DFT results

At the HSE06 (relaxed in HSE06) level, H interstitial in low-density amorphous InGaZnO4 (5.53 g/cm³) (averaged over sites) (remark: a learned potential made the glass; not checked against measurements; leaves out levels buried in the valence band, so may be too shallow; some of its traps are shallow in r2SCAN, and may ionise in a larger cell) shows a filled Kohn-Sham defect level relative to the conduction band minimum (charge -1, as a hydroxyl beside two trapped electrons) of -1.12 eV.
At the DD-PBE0 level, V_O in a-In-Ga-Zn-O (In:Ga:Zn = 4:2:3) (averaged over sites) (remark: a learned potential made the glass; may be too deep; leaves out levels buried in the valence band, so may be too shallow; some of its traps are shallow in r2SCAN, and may ionise in a larger cell) shows an Ed − EC (filled KS defect level), q = 0 of -1.84 eV.
At the DD-PBE0 level, amorphous indium gallium zinc oxide (In:Ga:Zn = 3:2:1 in atomic ratio) with interstitial hydrogen (averaged over sites) (remark: a learned potential made the glass; not checked against measurements; leaves out levels buried in the valence band, so may be too shallow; some of its traps are shallow in r2SCAN, and may ionise in a larger cell) shows a filled Kohn-Sham defect level relative to the conduction band minimum (charge -1, as a hydroxyl beside two trapped electrons) of -1.45 eV.
According to HSE06 (relaxed in HSE06), interstitial H in amorphous In-Zn oxide (In:Zn = 1:1) (mean over sites) (remark: a learned potential made the glass; not checked against measurements; leaves out levels buried in the valence band, so may be too shallow; some of its traps are shallow in r2SCAN, and may ionise in a larger cell) has a filled Kohn-Sham defect level relative to the conduction band minimum (charge -1, as a hydroxyl beside two trapped electrons) of -0.68 eV.
At the hybrid DFT (HSE06) level, an O vacancy holding one H in amorphous In-Ga-Zn oxide (In:Ga:Zn = 1:3:2) (mean over 5 sites with 2 Ga + 1 Zn around the site) (remark: a learned potential made the glass; not checked against measurements; leaves out levels buried in the valence band; some of its traps are shallow in r2SCAN, and may ionise in a larger cell) shows an Ed − EC (filled KS defect level), q = -1 of -1.40 eV.
At the hybrid DFT (HSE06) level, an O vacancy holding one H in amorphous In-Ga-Zn oxide (In:Ga:Zn = 2:1:1) (mean over sites) (remark: a learned potential made the glass; not checked against measurements; leaves out levels buried in the valence band, so may be too shallow; some of its traps are shallow in r2SCAN, and may ionise in a larger cell) shows an Ed − EC (filled KS defect level), q = -1 of -0.72 eV.